Computed values

r2SCAN predicts that Zr3Co2Zn3 (P-62m) has an average Bader volume of Zr of 14.6 Å^3, an average Bader volume of Co of 17.1 Å^3 and an average Bader volume of Zn of 18.4 Å^3.
r2SCAN gives La2Al3Ge (P-6m2) an average Bader volume of La of 24.7 Å^3, an average Bader volume of Al of 18.7 Å^3 and an average Bader volume of Ge of 33.3 Å^3.
r2SCAN+rVV10 predicts that SrLaCuSeS2 (Cmcm, orthorhombic) has an average Bader volume of Sr of 19.5 Å^3, an average Bader volume of La of 20.8 Å^3, an average Bader volume of Cu of 14.3 Å^3, an average Bader volume of Se of 31.9 Å^3 and an average Bader volume of S of 31.1 Å^3.
r2SCAN predicts that HfTiPdAg (P4mm, tetragonal) has an average Bader volume of Hf of 17.1 Å^3, an average Bader volume of Ti of 13.5 Å^3, an average Bader volume of Pd of 19.8 Å^3 and an average Bader volume of Ag of 19.5 Å^3.
r2SCAN predicts that Ba4Fe3S6F4 (Pnma, orthorhombic) has an average Bader volume of Ba of 24.2 Å^3, an average Bader volume of Fe of 11.9 Å^3, an average Bader volume of S of 28.3 Å^3 and an average Bader volume of F of 14.7 Å^3.
r2SCAN predicts that Sr2MgGa2 (P4/mbm, tetragonal) has an average Bader volume of Sr of 22.1 Å^3, an average Bader volume of Mg of 22.6 Å^3 and an average Bader volume of Ga of 40.3 Å^3.
r2SCAN gives LiCoS2 (P-3m1, trigonal) an average Bader volume of Li of 3.5 Å^3, an average Bader volume of Co of 9.1 Å^3 and an average Bader volume of S of 22.1 Å^3.
r2SCAN+rVV10 predicts that K3AlBr6 (Cmc2_1, orthorhombic) has an average Bader volume of K of 22.2 Å^3, an average Bader volume of Al of 5.4 Å^3 and an average Bader volume of Br of 45.5 Å^3.
r2SCAN gives Ag4Te2S (C2/m) an average Bader volume of Ag of 19.5 Å^3, an average Bader volume of Te of 31.2 Å^3 and an average Bader volume of S of 22.7 Å^3.
r2SCAN+U gives tavorite lithium manganese hydroxyphosphate an average Bader volume of Li of 3.1 Å^3, an average Bader volume of Mn of 7.9 Å^3, an average Bader volume of H of 1.5 Å^3, an average Bader volume of P of 2.8 Å^3 and an average Bader volume of O of 14.3 Å^3.
r2SCAN predicts that Y4Al4O11 (P1, triclinic) has an average Bader volume of Y of 12.2 Å^3, an average Bader volume of Al of 5.1 Å^3 and an average Bader volume of O of 12.2 Å^3.
r2SCAN gives Ca6Ag5Sb (Immm) an average Bader volume of Ca of 15.1 Å^3, an average Bader volume of Ag of 34.6 Å^3 and an average Bader volume of Sb of 43.8 Å^3.
r2SCAN predicts that Al4As2O9 (Pbam) has an average Bader volume of Al of 3.4 Å^3, an average Bader volume of As of 15.3 Å^3 and an average Bader volume of O of 13.9 Å^3.
r2SCAN+rVV10 predicts that Tl2Ag2HfSe4 (C2/m, monoclinic) has an average Bader volume of Tl of 29.1 Å^3, an average Bader volume of Ag of 18.3 Å^3, an average Bader volume of Hf of 13.7 Å^3 and an average Bader volume of Se of 28.5 Å^3.
r2SCAN+rVV10 predicts that PbCdSnBr6 (P42nm) has an average Bader volume of Pb of 25.4 Å^3, an average Bader volume of Cd of 17.2 Å^3, an average Bader volume of Sn of 23.5 Å^3 and an average Bader volume of Br of 39.9 Å^3.
r2SCAN predicts that SmPtSn (Pnma, orthorhombic) has an average Bader volume of Sm of 18.7 Å^3, an average Bader volume of Pt of 27.1 Å^3 and an average Bader volume of Sn of 21.9 Å^3.